Computed values

Calculations on the band of the O-H stretch of weakly hydrogen-bonded OH bonded to Si (the higher in wavenumber of 2 such; one mode per cell) at the reacting site before the step Hf-O-H* + HfCl4 → Hf-O-HfCl3* + HCl (earlier: HfCl4 binds at O-H and loses Cl as HCl, then H2O replaces the grafted group's Cl with OH, releasing HCl (three times)) on (101)-oriented alpha-cristobalite SiO₂ with 4.9 Q3 Si-OH surface sites per nm² (slab model with a cell area of 1.6 nm²) with PBEsol (remark: not checked against measurements) yield an infrared intensity (per cell, field normal to the surface) of 12 km/mol.
With PBEsol, we obtain for the band of the rock of CH3 bonded to C (mixed with the rock of CH2 bonded to C and N; the 3rd highest in wavenumber of 4 such; one mode per cell) at the reacting site after the step Ge-H* + Hf(NEtMe)4 → Ge-Hf(NEtMe)3* + HNEtMe on H-saturated Ge(100)-2×1 (two H per dimer, one on each Ge) (slab model with a cell area of 1.3 nm²) (remark: not checked against measurements; the product may have lower forms; rough, from few k-points) an infrared intensity (per cell, summed over both in-plane directions) of 3.4 km/mol.
Calculations on the band of the antisymmetric deformation of CH3 bonded to O (mixed with the antisymmetric deformation of CH3 bonded to C; 2 modes per cell) at the reacting site after the step N-H* + Hf(MeCp)2Me(OMe) → N-Hf(MeCp)2(OMe)* + CH4 on β-Si₃N₄(0001) surface terminated with 6.0 NH₂ and 6.0 NH per nm² (slab model with a cell area of 1.5 nm²) with r²SCAN+rVV10 (remark: not checked against measurements; the product may have lower forms) yield an infrared intensity (per cell, field normal to the surface) of 4.3 km/mol.
With PBEsol, we obtain for the band of the Si-H stretch of SiH bonded to three Si (4 modes per cell) on Si(100)-(2×1), with one NH2 and one H on each dimer, and every NH2 on the same side of the row (1.2 nm² cell) (remark: not checked against measurements; rough, from few k-points) an infrared intensity (per cell, summed over both in-plane directions) of 150 km/mol.
Calculations on the band of the O-H stretch of hydrogen-bonded OH bonded to two Al (the higher in wavenumber of 2 such; 2 modes per cell) at the reacting site after the step O-H* + O-MoF5* → (O)2MoF4* + HF (earlier: MoF6 binds at O-H and loses F as HF) on hydroxylated α-Al₂O₃(0001) surface with 15.3 bridging OH groups per nm² (slab model with a cell area of 1.4 nm²) with rev-vdW-DF2 (remark: not checked against measurements; the product may have lower forms) yield an infrared intensity (per cell, field normal to the surface) of 55 km/mol.
Calculations on the band of the bend of OH bonded to Al (mixed with the torsion of OH2 bonded to Al; the higher in wavenumber of 2 such; 5 modes per cell) on OH/H₂O-terminated AlN(0001) (3:1 ratio, all surface Al atoms capped) (slab model with a cell area of 1.0 nm²) with PBEsol (remark: not checked against measurements; the slab has an unscreened polarization field) yield an infrared intensity (per cell, field normal to the surface) of 99 km/mol.
With PBEsol, we obtain for the band of the antisymmetric N-H stretch of NH2 bonded to N and Ru (one mode per cell) at the reacting site after the step N2H4 → NHNH2* + H* (N2H4 dissociates at a bond to H) on bare Ru(0001) (1.0 nm² cell) (remark: not checked against measurements; the product may have lower forms) an infrared intensity (per cell, field normal to the surface) of 0.0 km/mol.
Calculations on the band of the umbrella of CH3 bonded to Si (3 modes per cell) at the reacting site after the step Si-H* + SiMe3(NMe2) → Si-SiMe3* + HNMe2 on Si0.5Ge0.5(100)-(2×1), with one H on each dimer atom (1.2 nm² cell) with r²SCAN+rVV10 (remark: not checked against measurements; this method's intensities are noisy on Si and Ge, and weak ones by twofold or more; one random arrangement of the alloy; the product may have lower forms) yield an infrared intensity (per cell, field normal to the surface) of 5.9 km/mol.
Calculations on the band of the symmetric Si-C stretch of CH3 bonded to Si (one mode per cell) at the reacting site after the step O-H* + SiMe3(NMe2) → O-SiMe3* + HNMe2 on HfO₂(001) (monoclinic, hydroxylated, 7.6 bridging OH/nm²) (slab model with a cell area of 1.1 nm²) with r²SCAN+rVV10 (remark: not checked against measurements; the product may have lower forms) yield an infrared intensity (per cell, field normal to the surface) of 0.0 km/mol.
With PBEsol, we obtain for the band of the rock of SiH3 bonded to C (mixed with the motion of the slab's own bonds; the lower in wavenumber of 2 such; one mode per cell) at the reacting site after the step SiH4(g) → SiH3* + H* (at two bonded surface atoms (bare Si and bare C)) on otherwise H-covered 4H-SiC(11-20) (1.1 nm² cell) (remark: not checked against measurements; the product may have lower forms; less sure, as it couples to atoms that were held) an infrared intensity (per cell, field normal to the surface) of 0.9 km/mol.
Calculations on the band of the bend of CH bonded to three C (mixed with the motion of the slab's own bonds; 8 modes per cell) at the reacting site before the step C-H* + SiMe3(NMe2) → C-SiMe3* + HNMe2 on H-terminated diamond(111) (one H per surface C atom) (slab model with a cell area of 0.9 nm²) with r²SCAN+rVV10 (remark: not checked against measurements) yield an infrared intensity (per cell, field normal to the surface) of 0.0 km/mol.